First-principles data

An O atom (bonded to 2 In, 1 Ga and 1 Zn; 3.19 Å from the defect) at an O vacancy holding one H (charge +1; as H on metal; the missing O was bonded to 3 In and 1 Ga; nearest metals In at 2.1 Å, In at 2.2 Å, Ga at 2.3 Å, In at 2.3 Å and Ga at 3.3 Å) in am-InGaZnO4 was studied in LAK on r²SCAN geometries (remark: such values missed their lab check; a learned potential made the glass), where its ¹⁷O NMR quadrupolar coupling parameter C_Q equals -1.50 MHz.